{"formula": "amorphous InGaZnO4", "case": "In atom (bonded to 5 O; 3.73 Å from the defect) at an O vacancy holding two H (charge 0; as two H on metals; the missing O was bonded to 1 In, 1 Ga and 1 Zn; nearest metals Ga at 1.9 Å, Zn at 2.3 Å, In at 2.5 Å, Ga at 2.8 Å and Ga at 3.1 Å)", "xc": "LAK on r2SCAN geometries", "remark": "such values missed their lab check, which had only other elements; a learned potential made the glass; includes a lasting rearrangement of the glass", "¹¹⁵In NQCC (C_Q) [MHz]": 234}